Calculated properties

formula	theory	remark	defect segregation energy with respect to bulk CuAl2 (negative = bound) [eV]
diffusion of the pair of substitutional Sn and a vacancy on Cu sites along the (211) twin boundary in θ-CuAl2	RPBE	not checked against measurements; the defect's lowest form includes an antisite, and might come apart	-0.53